r²SCAN+U run on AlW2MoO8 (P2/c) finished: electron effective mass = 4.50 m_e
r²SCAN+rVV10 run on In2VTe4 (P-3m1) finished: electron effective mass = 0.37 m_e
r²SCAN+U run on MnSnO(PO4) (P-1) finished: electron effective mass = 0.96 m_e
r²SCAN+rVV10 run on PuH2Cl8 (P-1) finished: electron effective mass = 14.00 m_e
r²SCAN+U+rVV10 run on CsZn2CrBr8 (R-3) finished: electron effective mass = 5.70 m_e
r²SCAN+rVV10 run on TlAcOBr2 (P4/nmm) finished: electron effective mass = 0.40 m_e
r2SCAN run on potassium hexacyanoplatinate (K2Pt(CN)6) (P-31m) finished: electron effective mass = 9.70 m_e
r²SCAN+rVV10 run on Tl3PaS4 (Cmmm) finished: electron effective mass = 2.40 m_e
r²SCAN+rVV10 run on meyerhofferite (CaB3O3(OH)5·H2O) finished: electron effective mass = 0.62 m_e
r²SCAN+rVV10 run on Ra3PoSe2 (P-3m1) finished: electron effective mass = 0.42 m_e
r²SCAN+rVV10 run on RbK2SeF (P4/mmm) finished: electron effective mass = 0.32 m_e
r²SCAN+U+rVV10 run on CuMn5Cl12 (C2/m) finished: electron effective mass = 12.00 m_e
r²SCAN+rVV10 run on TlUS3 (Pm-3m) finished: electron effective mass = 4.10 m_e
r2SCAN run on Gd6SeO12 (R-3) finished: electron effective mass = 1.10 m_e
r²SCAN+rVV10 run on CsCuIrBr6 (C2) finished: electron effective mass = 9.50 m_e
r²SCAN+rVV10 run on ordered Sr0.5Ca0.5Se0.5S0.5 (R3m) finished: electron effective mass = 0.41 m_e
r2SCAN run on double perovskite Sr2ScTaO6 (P21/c) finished: electron effective mass = 0.83 m_e
r2SCAN run on KNd(SO4)2 (P-1) finished: electron effective mass = 5.20 m_e
r²SCAN+rVV10 run on PbMgBr4 (P2/m) finished: electron effective mass = 0.73 m_e
r²SCAN+U run on LaCrRuO6 (P-1) finished: electron effective mass = 36.00 m_e
r2SCAN run on NaBaAgGeS4 (I-4) finished: electron effective mass = 0.61 m_e
r²SCAN+rVV10 run on Rb4Ce3PuSe8 (R-3m) finished: electron effective mass = 15.00 m_e
r2SCAN run on Ca2BN2F (Pnma) finished: electron effective mass = 0.78 m_e
r2SCAN run on Rb2MgSn (Cmcm) finished: electron effective mass = 0.29 m_e